DFT results

Q: What does DFT (r2SCAN) give for Zr2BeP2 (#194)?
A: The ΔEf is -1.15 eV/atom.

Q: What does DFT-PBE give for Nb3Rh (#223)?
A: The ΔEf is -0.28 eV/atom.

Q: What does r2SCAN+rVV10 give for Tl2SnS3 (#12)?
A: The ΔEf is -0.50 eV/atom.

Q: What does DFT (r2SCAN) give for CaMgBeP2 (P3m1)?
A: The ΔEf is -0.90 eV/atom.